Calculated properties

At the DFT-r2SCAN level, an O atom (neighbours Ga at 1.86 Å (which has 4 O), In at 2.15 Å (5 O), In at 2.30 Å (5 O), In at 2.30 Å (4 O); 3.57 Å from the defect) at an O vacancy holding one H (charge 0; as H on metal; the missing O was bonded to 1 In, 1 Ga and 1 Zn; nearest metals Zn at 1.7 Å, Ga at 1.9 Å, In at 2.8 Å, Ga at 3.2 Å and Zn at 3.7 Å) in low-density a-InGaZnO4 (ρ = 4.75 g/cm³) (remark: not checked against measurements; a learned potential made the glass; it may ionize in a larger cell; this form is never the stable one in HSE06) shows a ¹⁷O a_iso of -75.5 MHz, a principal ¹⁷O hyperfine coupling constant of smallest magnitude of -67.9 MHz, an intermediate-magnitude principal value of the ¹⁷O hyperfine tensor of -68.5 MHz and a principal value of A(¹⁷O) with the largest magnitude of -90.1 MHz.